First-principles data

formula, system, functional, remark, result
InGaZnO₄ in a low-density amorphous state at 5.24 g/cm³, "O atom (neighbours Ga at 1.85 Å (which has 4 O), Zn at 1.91 Å (3 O), Zn at 2.06 Å (4 O), Zn at 2.08 Å (3 O); 3.04 Å from the defect) at an O vacancy (charge 0; the missing O was bonded to 1 Ga and 3 Zn; nearest metals Ga at 1.6 Å, Zn at 1.7 Å, Zn at 2.5 Å, Zn at 2.6 Å and Zn at 3.7 Å), 1 eV broadening, energy scale calibrated to ZnO's measured peak", r2SCAN with a full core hole, not checked against measurements; a learned potential made the glass, "σ_peak (O K-edge absorption, 1st of 4 peaks) 0.75 Mb; σ_abs at O K-edge peak 2 of 4 1.31 Mb; σ_abs at the 3rd of 4 O K-edge peaks 1.02 Mb; O K-edge absorption cross section at the 4th of 4 peaks 0.46 Mb"
amorphous indium gallium zinc oxide with an atomic ratio of In:Ga:Zn = 1:1:2, "O atom (neighbours Ga at 1.83 Å (which has 4 O), Ga at 1.84 Å (4 O), In at 2.21 Å (6 O)), defect-free, quenched sample 1, 1 eV broadening, energy scale calibrated to ZnO's measured peak", r2SCAN with a full core hole, not checked against measurements; a learned potential made the glass, "σ_peak (O K-edge absorption, 1st of 2 peaks) 1.22 Mb; σ_abs at O K-edge peak 2 of 2 0.66 Mb"
amorphous indium gallium zinc oxide with an atomic ratio of In:Ga:Zn = 10:1:1, "O atom (neighbours Ga at 1.84 Å (which has 4 O), In at 2.08 Å (5 O), In at 2.13 Å (5 O)), defect-free, quenched sample 1, 1 eV broadening, energy scale calibrated to ZnO's measured peak", r2SCAN with half a core hole, not checked against measurements; a learned potential made the glass, "σ_peak (O K-edge absorption, 1st of 2 peaks) 1.08 Mb; σ_abs at O K-edge peak 2 of 2 0.78 Mb"
amorphous In-Ga-Zn oxide (In:Ga:Zn = 1:1:4), "O atom (neighbours Zn at 1.96 Å (which has 4 O), In at 2.07 Å (5 O), In at 2.08 Å (5 O)), defect-free, quenched sample 4, 1 eV broadening, energy scale calibrated to ZnO's measured peak", LAK with a full core hole on r2SCAN geometries, not checked against measurements; a learned potential made the glass, "σ_peak (O K-edge absorption, 1st of 4 peaks) 0.79 Mb; σ_abs at O K-edge peak 2 of 4 1.00 Mb; σ_abs at the 3rd of 4 O K-edge peaks 0.48 Mb; O K-edge absorption cross section at the 4th of 4 peaks 0.38 Mb"
amorphous indium gallium zinc oxide with an atomic ratio of In:Ga:Zn = 1:2:1, "O atom (neighbours Ga at 1.87 Å (which has 5 O), Zn at 1.97 Å (3 O), Zn at 2.04 Å (4 O), In at 2.40 Å (6 O); 2.4 Å from the defect) at an O vacancy (charge 0; the missing O was bonded to 1 Ga and 3 Zn; nearest metals Zn at 1.5 Å, Zn at 1.6 Å, Zn at 1.6 Å, Ga at 2.7 Å and In at 3.5 Å), 1 eV broadening, energy scale calibrated to ZnO's measured peak", r2SCAN with half a core hole, not checked against measurements; a learned potential made the glass, "σ_peak (O K-edge absorption, 1st of 3 peaks) 1.28 Mb; σ_abs at O K-edge peak 2 of 3 0.99 Mb; σ_abs at the 3rd of 3 O K-edge peaks 0.70 Mb"
amorphous indium gallium zinc oxide with an atomic ratio of In:Ga:Zn = 2:2:1, "O atom (neighbours Ga at 1.92 Å (which has 5 O), In at 2.05 Å (5 O), In at 2.12 Å (6 O)), defect-free, quenched sample 4, 1 eV broadening, energy scale calibrated to ZnO's measured peak", r2SCAN with half a core hole, not checked against measurements; a learned potential made the glass, "σ_peak (O K-edge absorption, 1st of 4 peaks) 1.13 Mb; σ_abs at O K-edge peak 2 of 4 0.79 Mb; σ_abs at the 3rd of 4 O K-edge peaks 0.93 Mb; O K-edge absorption cross section at the 4th of 4 peaks 0.43 Mb"
amorphous indium gallium zinc oxide with an atomic ratio of In:Ga:Zn = 4:2:3, "O atom (neighbours Zn at 1.94 Å (which has 4 O), Ga at 2.06 Å (5 O), Zn at 2.12 Å (5 O), In at 2.30 Å (5 O); 3.25 Å from the defect) at an O vacancy (charge 0; the missing O was bonded to 3 In and 1 Zn; nearest metals In at 1.8 Å, Zn at 1.8 Å, In at 2.5 Å, In at 3.1 Å and Zn at 3.6 Å), 1 eV broadening, energy scale calibrated to ZnO's measured peak", r2SCAN with half a core hole, not checked against measurements; a learned potential made the glass, "σ_peak (O K-edge absorption, 1st of 2 peaks) 1.26 Mb; σ_abs at O K-edge peak 2 of 2 0.62 Mb"
amorphous Ga2O3, "O atom (neighbours Ga at 1.83 Å (which has 4 O), Ga at 1.90 Å (5 O), Ga at 1.99 Å (5 O)), defect-free, quenched sample 2, 1 eV broadening, energy scale calibrated to ZnO's measured peak", LAK with a full core hole on r2SCAN geometries, not checked against measurements; a learned potential made the glass, "σ_peak (O K-edge absorption, 1st of 2 peaks) 0.99 Mb; σ_abs at O K-edge peak 2 of 2 1.23 Mb"
amorphous indium gallium zinc oxide with an atomic ratio of In:Ga:Zn = 1:3:6, "O atom (neighbours Ga at 1.87 Å (which has 4 O), Zn at 1.92 Å (3 O), Zn at 1.95 Å (4 O), Zn at 2.14 Å (4 O)), defect-free, quenched sample 2, 1 eV broadening, energy scale calibrated to ZnO's measured peak", r2SCAN with a full core hole, not checked against measurements; a learned potential made the glass, "σ_peak (O K-edge absorption, 1st of 3 peaks) 1.35 Mb; σ_abs at O K-edge peak 2 of 3 0.65 Mb; σ_abs at the 3rd of 3 O K-edge peaks 0.48 Mb"
amorphous indium gallium zinc oxide with an atomic ratio of In:Ga:Zn = 3:1:1, "O atom (of a hydroxyl; neighbours Zn at 2.12 Å (which has 4 O), In at 2.22 Å (6 O), In at 2.23 Å (5 O); H at 0.975 Å; 0.97 Å from the defect) at interstitial H (charge +1; as a hydroxyl; nearest metals In at 2.5 Å, Zn at 2.6 Å, In at 2.8 Å, In at 2.8 Å and Zn at 2.8 Å), 1 eV broadening, energy scale calibrated to ZnO's measured peak", LAK with a full core hole on r2SCAN geometries, not checked against measurements; a learned potential made the glass; includes a lasting rearrangement of the glass, "σ_peak (O K-edge absorption, 1st of 3 peaks) 1.29 Mb; σ_abs at O K-edge peak 2 of 3 0.79 Mb; σ_abs at the 3rd of 3 O K-edge peaks 0.85 Mb"
amorphous indium zinc oxide with an atomic In:Zn ratio of 1:1, "O atom (neighbours In at 2.07 Å (which has 5 O), In at 2.09 Å (5 O), Zn at 2.27 Å (5 O)), defect-free, quenched sample 3, 1 eV broadening, energy scale calibrated to ZnO's measured peak", r2SCAN with half a core hole, not checked against measurements; a learned potential made the glass, "σ_peak (O K-edge absorption, 1st of 4 peaks) 0.88 Mb; σ_abs at O K-edge peak 2 of 4 0.90 Mb; σ_abs at the 3rd of 4 O K-edge peaks 0.68 Mb; O K-edge absorption cross section at the 4th of 4 peaks 0.54 Mb"
amorphous In-Ga oxide (In:Ga = 3:1), "O atom (neighbours In at 2.12 Å (which has 5 O), In at 2.17 Å (6 O), In at 2.17 Å (5 O)), defect-free, quenched sample 3, 1 eV broadening, energy scale calibrated to ZnO's measured peak", LAK with a full core hole on r2SCAN geometries, not checked against measurements; a learned potential made the glass, "σ_peak (O K-edge absorption, 1st of 3 peaks) 1.29 Mb; σ_abs at O K-edge peak 2 of 3 0.65 Mb; σ_abs at the 3rd of 3 O K-edge peaks 0.59 Mb"